First-principles data

1. amorphous Ga-Zn-O with Ga:Zn = 5:1, Ga atom (with a share of the trapped electrons; neighbours O at 1.88, 1.92 and 1.95 Å; nearest metal Ga at 2.49 Å; 4.66 Å from the defect) at interstitial H (charge -1; as a hydroxyl; nearest metals Ga at 2.4 Å, Ga at 2.5 Å, Ga at 2.6 Å, Ga at 2.6 Å and Ga at 2.9 Å): LAK ΔSCF on r2SCAN geometries (remark: not checked against measurements; a learned potential made the glass; metals trap two of the electrons; includes a lasting rearrangement of the glass; without the cell's charged background, about 0.2 eV higher per unit of positive charge) ΔBE(Ga 2p) relative to the Ga mean in the defect-free film -0.17 eV
2. amorphous In-Ga oxide (In:Ga = 1:5), Ga atom (neighbours O at 1.81, 1.83, 1.86 and 1.87 Å; nearest metal Ga at 3.02 Å; 2.45 Å from the defect) at interstitial H (charge +1; as a hydroxyl; nearest metals Ga at 2.4 Å, Ga at 2.5 Å, Ga at 2.6 Å, Ga at 3.0 Å and Ga at 3.4 Å): LAK ΔSCF on r2SCAN geometries (remark: not checked against measurements; a learned potential made the glass; without the cell's charged background, about 0.2 eV higher per unit of positive charge) ΔBE(Ga 2p) relative to the Ga mean in the defect-free film 0.13 eV
3. amorphous In-Ga-Zn oxide (In:Ga:Zn = 3:1:1), Ga atom (with a share of the trapped electrons; neighbours O at 1.83, 1.86 and 1.86 Å; nearest metal In at 2.76 Å; 1.73 Å from the defect) at an O vacancy (charge 0; the missing O was bonded to 2 In and 1 Ga; nearest metals In at 1.6 Å, Ga at 1.7 Å, In at 2.2 Å, In at 3.1 Å and Zn at 3.5 Å): HSE06 ΔSCF on r2SCAN geometries (remark: not checked against measurements; a learned potential made the glass) ΔBE(Ga 2p) relative to the Ga mean in the defect-free film -0.38 eV
4. a-SiO2/a-InGaZnO4 stack, Ga atom (bonded to 4 O at 1.81 to 1.90 Å; 4.0 Å from the defect's centre; 3.0 Å into the amorphous InGaZnO4 from the interface) at an O vacancy with added H (charge +3; 3.0 Å into the amorphous InGaZnO4 from the interface) in a stack: PBEsol ΔSCF on HSE06 geometries (remark: atoms' shifts narrowly missed their lab check; one small model of the interface; includes a wider rearrangement of the stack; an unsure alignment; atoms move off their sites; the passivant doesn't stay bonded at the defect) Ga 2p chemical shift relative to the same atom in the absence of the defect -0.03 eV, Ga 2p core-level shift in the initial-state approximation, with respect to the same atom in the absence of the defect 0.04 eV, final-state relaxation contribution to the Ga 2p BE shift vs. the same atom with no defect -0.07 eV